1. cubic CuRu (No. 221), at 12 GPa: CHGNet 0.3.0 (machine-learned potential) V/N 12.5 Å^3/atom
2. rhombohedral ordered Al0.5In1.5O3 (No. 146): LDA electron effective mass m* 0.22 m_0
3. trigonal Sn2Si (No. 156): PBE calculated density 4.780 g/cm3, average distance from each atom to its closest neighbor 2.665 Å, lattice parameter along the a axis 4.428 Å, length of lattice vector c 10.87 Å, ⟨d_NN⟩ (Sn site, 4-fold coordination) 2.739 Å
4. orthorhombic Zr2TiO6 (No. 71), at 10 GPa: rigid-ion Morse (force field) V/N 10.3 Å^3/atom